We ran r²SCAN on CrCoP (Pnma) and found that its density ρ is 6.84 g/cm3, its E_hull (compound itself excluded from the hull) is -125 meV/atom, its cohesive energy per atom is 4.42 eV/atom and its N(EF) is 0.49 per eV per atom.
When NaGaSn (F4̄3m) is calculated with r2SCAN+rVV10, the density ρ is 4.74 g/cm3, the E_hull (compound itself excluded from the hull) is 134 meV/atom, the cohesive energy per atom is 2.66 eV/atom and the N(EF) is 0.05 per eV per atom.
We ran r²SCAN on ScGa₂N₃ (Pnma) and found that its density ρ is 5.39 g/cm3, its E_hull (compound itself excluded from the hull) is 260 meV/atom and its cohesive energy per atom is 4.91 eV/atom.
We ran r2SCAN+rVV10 on GeAs2S5 (P2/c) and found that its density ρ is 3.31 g/cm3, its E_hull (compound itself excluded from the hull) is 36 meV/atom and its cohesive energy per atom is 3.42 eV/atom.
We ran r²SCAN on Li2MgCdHfO5 (Cm) and found that its density ρ is 6.49 g/cm3, its E_hull (compound itself excluded from the hull) is 56 meV/atom and its cohesive energy per atom is 5.24 eV/atom.
When Cu₅O₄F (P1̄) is calculated with r²SCAN, the density ρ is 5.92 g/cm3, the E_hull (compound itself excluded from the hull) is 47 meV/atom and the cohesive energy per atom is 4.02 eV/atom.
When CuAlTeS (Cc) is calculated with r²SCAN, the density ρ is 4.62 g/cm3, the E_hull (compound itself excluded from the hull) is 45 meV/atom and the cohesive energy per atom is 3.83 eV/atom.
We ran r²SCAN on Th4NiC2N2 (I4/mmm) and found that its density ρ is 11.02 g/cm3, its E_hull (compound itself excluded from the hull) is -16 meV/atom, its cohesive energy per atom is 6.95 eV/atom and its N(EF) is 0.25 per eV per atom.
We ran r²SCAN on W9Si (P4/mmm) and found that its density ρ is 17.99 g/cm3, its E_hull (compound itself excluded from the hull) is 99 meV/atom, its cohesive energy per atom is 7.59 eV/atom and its N(EF) is 0.49 per eV per atom.
When molybdenum trioxide (P2/c) (ISPIN = 1) is calculated with r2SCAN+rVV10, the density ρ is 4.64 g/cm3 and the cohesive energy per atom is 5.73 eV/atom. Measurements on MoO3 (orthorhombic, Pnma) find a density of 4.692 g/cm³. Measurements on MoO3 (rhombic, Pnma) find a cohesive energy of 5.5367 eV per atom (0 K).
When GeS4 (P21/c) is calculated with r2SCAN+rVV10, the density ρ is 2.56 g/cm3, the E_hull (compound itself excluded from the hull) is 7 meV/atom and the cohesive energy per atom is 3.51 eV/atom.
We ran r²SCAN on Th₃Ga₂S₂ (Immm) and found that its density ρ is 8.40 g/cm3, its E_hull (compound itself excluded from the hull) is 286 meV/atom, its cohesive energy per atom is 5.40 eV/atom and its N(EF) is 0.56 per eV per atom.
We ran r²SCAN on In₂WN₂ (P6̄m2) and found that its density ρ is 9.54 g/cm3, its cohesive energy per atom is 4.75 eV/atom and its N(EF) is 0.25 per eV per atom.
When NiPdF4 (P21/c) is calculated with r²SCAN, the density ρ is 5.91 g/cm3, the E_hull (compound itself excluded from the hull) is 25 meV/atom and the cohesive energy per atom is 3.85 eV/atom.
We ran r2SCAN+rVV10 on PtOF₂ (Cmmm) and found that its density ρ is 6.94 g/cm3, its E_hull (compound itself excluded from the hull) is 287 meV/atom, its cohesive energy per atom is 3.56 eV/atom and its N(EF) is 0.70 per eV per atom.
We ran r2SCAN+rVV10 on Bi (R-3) and found that its density ρ is 9.37 g/cm3, its E_hull (compound itself excluded from the hull) is 71 meV/atom, its cohesive energy per atom is 2.45 eV/atom and its N(EF) is 0.04 per eV per atom. As measured, Bi (rhombohedral, R-3m) has a density of 9.8 g/cm³ (298 K) and a cohesive energy of 2.18 eV per atom.
When Au₂RuO₅ (Cmmm) is calculated with r²SCAN, the density ρ is 8.13 g/cm3, the E_hull (compound itself excluded from the hull) is 45 meV/atom, the cohesive energy per atom is 3.91 eV/atom and the N(EF) is 0.21 per eV per atom.
We ran r²SCAN on BaLa3As3S (P4/nmm) and found that its density ρ is 5.51 g/cm3, its E_hull (compound itself excluded from the hull) is 20 meV/atom and its cohesive energy per atom is 5.14 eV/atom.
We ran r2SCAN+rVV10 on Cu₂Ni₃S₄ (P4̄3m) and found that its density ρ is 5.17 g/cm3, its E_hull (compound itself excluded from the hull) is 122 meV/atom, its cohesive energy per atom is 4.21 eV/atom and its N(EF) is 0.82 per eV per atom.
When Ga3Br5 (C2/m) is calculated with r2SCAN+rVV10, the density ρ is 3.98 g/cm3, the E_hull (compound itself excluded from the hull) is 27 meV/atom and the cohesive energy per atom is 2.82 eV/atom.
When Mg₃ScAlN₄ (Pnnm) is calculated with r²SCAN, the density ρ is 3.08 g/cm3, the E_hull (compound itself excluded from the hull) is 309 meV/atom and the cohesive energy per atom is 4.60 eV/atom.
When MgFeC (P4/nmm) (ISPIN = 1) is calculated with r²SCAN, the density ρ is 4.89 g/cm3, the cohesive energy per atom is 4.28 eV/atom and the N(EF) is 0.463 per eV per atom.
We ran r²SCAN on Zn3InAlN4 (Pc) and found that its density ρ is 5.97 g/cm3, its E_hull (compound itself excluded from the hull) is 43 meV/atom and its cohesive energy per atom is 3.64 eV/atom.
We ran r2SCAN+rVV10 on V₃Sb₄ (Fmmm) and found that its density ρ is 6.73 g/cm3, its cohesive energy per atom is 3.87 eV/atom and its N(EF) is 0.485 per eV per atom.